Simulation summary

- Ti<sub>3</sub>NbN<sub>4</sub> (space group R-3m): PET-OMat-S (machine-learned potential) average volume per atom 10 A^3/atom
- CsCl-type MnZn, +1.6% equibiaxial strain in (001), other strain components zero: DFT-r2SCAN magnetization M 0.0 Bohr magnetons per atom
- InAlAsSb (space group Pm), uniaxially strained by +0.75% along [100]: PBE+D3 strain energy per atom 0.385 meV per atom, axial stress under uniaxial loading (tensile positive) 0.549 GPa
- SnSiO4 (space group Pc), +4.5% biaxial strain in the (001) plane: HSE06@PBE theoretical smallest direct gap 5.134 eV
- KLiTe (space group P4/nmm), -1% biaxial strain in the (001) plane: SevenNet-l3i5 (machine-learned potential) strain energy per atom 0.616 meV per atom, direction-averaged in-plane stress σ<sub>ip</sub> (positive for tension) -0.326 GPa
- Cs<sub>2</sub>AgSbBr<sub>6</sub> (space group Fm-3m), with the lattice vectors of Cs<sub>2</sub>AgSbI<sub>6</sub>: LAK average electron effective mass 0.30 m_0
- AgP2VSe6 (space group C2): DFT (LDA) (remark: doubtful: the average over energy may be far from the value at the Fermi level itself, and can even change the other way) mean density of states in a window of roughly ±0.2 eV centred on E<sub>F</sub> 0.512 states/eV per atom
- MgZn3O4 (space group P3m1): DFT-PBEsol (remark: without LO-TO splitting) highest Γ-point phonon frequency 583 cm-1
- YNbO4 (space group P-4m2): DFT-PBEsol directional harmonic mean hole mass ⟨1/m<sub>h</sub>*⟩⁻¹ 1.493 m_0
- Sn<sub>2</sub>PtS<sub>2</sub>Se<sub>4</sub>, two-dimensional (2D) nanosheet: DFT-PBE electron affinity 4.9 eV
- Mn<sub>6</sub>RuPtC<sub>2</sub> (space group P4/mmm): DFT-r2SCAN mean density of states in a window of roughly ±0.2 eV centred on E<sub>F</sub> 0.720 states/eV per atom, degree of spin polarisation around E<sub>F</sub> 47.00 %, highest spin magnetic moment among all atomic sites 3.341 Bohr magnetons
- InGaTe<sub>2</sub> (space group P-6m2): PBEsol+D3 average volume per atom 32 A^3/atom